[LDA] F3Ga2In2N3 [R3]: atomic volume = 13.1 Å³/atom
[HSE06] GeSi7 [P-43m]: calculated Eg^dir = 1.132 eV
[LDA] titanium monosilicide [Cmmm] (remark: without LO-TO splitting): highest phonon wavenumber at q = 0 (without LO–TO splitting) = 370 cm-1
[LAK] AlO8Si2Ta [I-4m2] (remark: doubtful: it includes the strain energy of another functional's geometry): formation energy from the elements = -3.02 eV atom⁻¹